Simulation summary

Compound  Symmetry  Case  Method  Remark  Mean outward relaxation of the nearest neighbours around the defect [Å]  Largest displacement of a host atom [Å]
Sr2MgRhO6  I4/m  neutral strontium-site vacancy (VSr), 30-atom host supercell  r²SCAN  not the ground state  0.039  0.278
Ba2Au4ZnGe3  P-4m2  neutral gold-site vacancy (VAu) (site 1 of 3), 30-atom host supercell  r²SCAN  -  0.108  0.240
HfZr2Zn3  P4/mmm  neutral zirconium-site vacancy (VZr), 24-atom host supercell  r²SCAN  -  -0.178  0.180
TiCuAl4  I4/mmm  neutral aluminum-on-copper antisite (AlCu), 24-atom host supercell  r²SCAN  -  0.046  0.072